First-principles data

Crystal, Symmetry, Case, Functional, Remark, Largest atomic spin magnetic moment [Bohr magnetons]
FeMnO₇V₂, "C2, monoclinic", -, r²SCAN+rVV10, -, 3.970
MnGa2S4, I-4, -, PBEsol+U, -, 4.280
IrWO5, Pm, -, HSE06, -, 0.552
Mn2ZrSnO6, R3, -, PBEsol, not the ground state, 4.307
Br₆NiSn, "R3, rhombohedral", "two-dimensional (2D) nanosheet, 1 layer", rev-vdW-DF2, -, 1.339
MnRb₂Te₂, "C2/c, monoclinic", "neutral H interstitial, 30-atom cell", PBEsol, doubtful: the result may have an error that comes from the set-up or the analysis, 3.085
NbO₄Ti (0 1 0) surface, "Pnc2, orthorhombic", 9.3 Å film, PBEsol, -, 0.001
GeRb₂Se₃, "C2/m, monoclinic", "I on the Se site (site 1 of 3), 5.56% I", PBE, -, 0.185